Computed values

SiN:H (Si-rich, amorphous, H content 13 at.%, model Si52N56H16), reaction Si-H + HF → Si-F + H2 of one molecule with one Si-H bond, at one 1.47 Å bond picked for a low transition state, with the attacked Si bonded to 1 H and 3 N, and the leaving H to 1 Si, in the product by r2SCAN+rVV10 (remark: the glass is a bond-switching model) -> distance from the molecule-derived F to the attacked Si site 1.59 Å